DFT results

Crystal; Space group; System; Theory; Remark; Result
SrTiNiAs₂; I-4m2, tetragonal; (1 0 0) slab, thickness t = 5.9 Å; DFT-r2SCAN; doubtful; spin polarisation near the Fermi level -27.64 %
MnFeAl₂; Cmcm, orthorhombic; (1 1 0) slab, thickness t = 8.1 Å; DFT-HSE06; doubtful; work function 4.6 eV
Ti₃ZnN; Cmcm, orthorhombic; copper atom occupying a zinc lattice site (Cu_Zn), doped with 25% copper; DFT-HSE06; -; density of states within about 0.4 eV of the Fermi level 0.468 states/eV per atom
In₄N₂PAs; P3m1, trigonal; neutral indium-site vacancy (V_In) (next to 3 N), 32-site supercell, all Δμ = 0 relative to the elemental phases; DFT-r2SCAN; -; formation energy 4.5 eV
Sc₆Zr₂O; C2/m, monoclinic; (1 0 0) slab, thickness t = 17.4 Å; DFT (LDA); doubtful: it includes the strain energy of another functional's geometry; surface energy 1.5 J/m²
Ta₂NbMo₈; C2/m, monoclinic; (0 0 1) slab, thickness t = 13.7 Å; DFT-r2SCAN; -; density of states within about 0.2 eV of the Fermi level 0.684 states/eV per atom
Au₂Cu₁₃; P-1, triclinic; lithium atom occupying a gold lattice site (Li_Au), sublattice concentration 1/4; r2SCAN+SOC; -; density of states within about 0.4 eV of the Fermi level 0.286 states/eV per atom
Nb₂MoCo; Fm-3m, cubic; (1 1 0) slab, thickness t = 4.4 Å; HISS; -; calculated band gap 0.0 eV